With r²SCAN, we obtain for AlTi$_{4}$SiC$_{2}$ [P$\bar{6}$m2, hexagonal] a V/N of 13 Å^3/atom. Calculations on BiSm$_{3}$O$_{7}$ [Amm2, orthorhombic] with r²SCAN yield a max. k_t² of 39.2 %, a largest d$_{33}$ over all crystal orientations of 69.9 pC/N, a maximum longitudinal piezoelectric constant e$_{33}$ of 5.22 C/m², a largest transverse piezoelectric stress coefficient e$_{31}$,f of a film clamped in plane of 5.03 C/m², a largest g$_{33}$ over all crystal orientations of 88.5 mV m/N and a (e$_{31}$,f²/ε)_max of 38.7 GPa.